First-principles data

TiZrHf2S8 in P2/m, 2D sheet, 3-layer-thick film
functional: r2SCAN+D3(BJ)
valence band maximum below the vacuum level: 6.55 eV